| Formula | Symmetry | Theory | Calculated bandgap [eV] |
|---|---|---|---|
| orthorhombic Ge2Si5C | Pmm2 | rev-vdW-DF2 | 0.00 |
| rhombohedral CaSnS2 | R-3m | GW (G0W0@PBE) | 1.85 |